Calculations on VFe2Al (Fm-3m) (+1% biaxial strain in the (001) plane) with PET-OMat-S (machine-learned potential) yield a minimum optical phonon frequency ω_min at the Γ point (imaginary modes negative) of 224.8 cm⁻¹. Calculations on monoclinic FeNi2Co2Pt4 (Cm) with PET-OMat-S (machine-learned potential) yield a minimum optical phonon frequency ω_min at the Γ point (imaginary modes negative) of 79.71 cm⁻¹. Calculations on InGa2B2Bi5 (R3m) with MACE-MPA-0 (machine-learned potential) yield a minimum optical phonon frequency ω_min at the Γ point (imaginary modes negative) of 17.97 cm⁻¹. Calculations on orthorhombic PtCuF4 (Immm) with SevenNet-0 (machine-learned potential) yield a minimum optical phonon frequency ω_min at the Γ point (imaginary modes negative) of -63.05 cm⁻¹.